Calculated properties

## NEt3 adsorbed on bare Cu(111), coverage 1.14 per nm², intact
r2SCAN+rVV10 results
shortest bond from adsorbate H to surface Cu: 2.02 angstrom
largest change in C-H bond length on adsorption: 0.031 angstrom
largest change in C-N bond length on adsorption: -0.017 angstrom

## H2 adsorbed on bare Cu2O(111), coverage 0.81 per nm², intact
r2SCAN+rVV10 results
remark: distant slab atoms move, so it may depend on the cell's size; the surface is metastable, as it has a lower form
shortest bond from adsorbate H to surface Cu: 1.63 angstrom
largest change in d(H–H) from the free to the adsorbed molecule: 0.078 angstrom

## atomic H adsorbed on Al-terminated θ-CuAl2(001) precovered with 13.7 O per nm², 1.46 nm² cell
rev-vdW-DF2 results
remark: the surface itself rearranges; the layer rearranges into a lower form than its reference; the layer has a lower arrangement that the search missed; may include a further rebuilding of the surface
shortest H–Cu bond length between adsorbate and surface: 1.62 angstrom
shortest H–Al bond length between adsorbate and surface: 1.80 angstrom